DFT results

(11-20) MgZnO2 surface (space group P3m1), 6.5 Å film
functional: PBEsol+D3(BJ)
electron affinity: 3.3 eV

2H-tungsten telluride, 2D slab, 2 layers
functional: optB88-vdW
electron affinity: 3.6 eV

(100) In3As2Sb surface (space group Imm2), 4.5 Å film
functional: DFT-PBE
electron affinity: 3.7 eV

(010) Sc3AlN4 surface (space group C2/m), 4.6 Å film
functional: DFT-PBEsol
electron affinity: 3.3 eV

(110) monoclinic gallia surface, 9.0 Å film
functional: DFT-PBEsol
remark: doubtful: the cells may differ in a second way, such as a distortion that only some of them made, so their differences needn't come from the stated change
electron affinity: 5.1 eV
experiment: Ga2O3 (C2/m): electron affinity = 4 eV

WMoS4 (space group Pm), sheet, 3 layers
functional: HSE06@PBE
remark: doubtful
electron affinity: 3.9 eV

Mo2S3Se, 2D slab
functional: HSE06@PBE
remark: doubtful
electron affinity: 3.8 eV

PbSn3O4, substitutional Sb on the Pb site in a sheet, 1 in 4
functional: DFT-HSE06
electron affinity: 2.2 eV

LiAgF4 (space group P21/c), (001) surface, 4.0 Å film
functional: DFT-PBEsol
electron affinity: 6.5 eV

(001) CaC2-type barium dioxide surface, 3.4 Å film
functional: r2SCAN+rVV10
electron affinity: 1.4 eV

TiGeO4 (space group P21/c), (001) surface, 4.9 Å film
functional: DFT-PBEsol
electron affinity: 4.7 eV

Sb4SSe3Te2 (space group Cm), 2D slab, 1 layer
functional: r2SCAN+D3(BJ)
remark: doubtful
electron affinity: 4.8 eV

beta-Ag2Te (space group P21/c), (001) surface, 3.9 Å film
functional: RPBE
electron affinity: 3.7 eV

(11-20) BaCd2Sb2 surface (space group P-3m1), 7.3 Å film
functional: PBE+D4
electron affinity: 3.3 eV

(110) cubic CsO4Cl surface, 11.4 Å film
functional: PBE+D3(BJ)
remark: doubtful: the cells may differ in a second way, such as a distortion that only some of them made, so their differences needn't come from the stated change
electron affinity: 1.7 eV

(11-20) GaTaC2 surface (space group R3m), 8.6 Å film
functional: DFT-PBEsol
electron affinity: 3.7 eV

(010) brannerite-type cadmium metavanadate surface (space group C2/m), 7.1 Å film
functional: vdW-DF-C09
electron affinity: 4.7 eV

(001) NaTmO2 surface (space group I41/amd), 5.1 Å film
functional: DFT-PBE
electron affinity: 3.8 eV

(001) baddeleyite-type hafnium dioxide surface, 5.2 Å film
functional: HSE06@PBE
electron affinity: 2.2 eV
experiment: HfO2 (phase not stated): electron affinity = 2.7 eV

chalcopyrite AgGaS2 (space group I-42d), (110) surface, 14.0 Å film
functional: PBE0@PBE
electron affinity: 3.8 eV

alpha-LiAlO2 (space group R-3m), (11-20) surface, 4.2 Å film
functional: r2SCAN+D4
electron affinity: 2.4 eV

(10-10) Sc2InGaO6 surface (space group P-3m1), 11.7 Å film
functional: WC
electron affinity: 3.4 eV

GaGeTe, sheet
functional: DFT-PBE
electron affinity: 3.8 eV

WMoSe4 (space group C2/m), 2D slab, 2 layers
functional: vdW-DF-C09
electron affinity: 4.1 eV

greenockite (cadmium(II) sulfide), (11-20) face, 6.2 Å film
functional: PBE0@PBE
electron affinity: 3.4 eV
experiment: CdS (P63mc): electron affinity = 4.5 eV (approximate value)

(11-20) Li4AgCuSb2 surface (space group R3m), 11.5 Å film
functional: PBE0+D3(BJ)-ATM
electron affinity: 2.9 eV

(110) Pb2SSe surface (space group P4mm), 12.3 Å film
functional: DFT-PBE
electron affinity: 3.3 eV

BiSbSe2Te, 2D slab
functional: DFT-r2SCAN
electron affinity: 4.7 eV

(11-20) ScY2AlO6 surface (space group P-6m2), 7.1 Å film
functional: r2SCAN+D3(BJ)
electron affinity: 1.6 eV

Sn2GeSi (space group R3m), (11-20) surface, 8.7 Å film, hydrogen-capped
functional: DFT-PBEsol
electron affinity: 3.7 eV

HfPtSe4, 2D slab
functional: DFT-PBEsol
electron affinity: 4.6 eV

CsAuO (space group Cmcm), (100) surface, 8.7 Å film
functional: DFT-PBEsol
electron affinity: 1.9 eV